formula & symmetry & functional & volume [Å^3/atom] \\
\hline
F$_{4}$NiZn & Cmmm & r2SCAN meta-GGA & 11 \\
Ni$_{2}$P$_{2}$Rb & C2/c & r2SCAN+rVV10 & 19 \\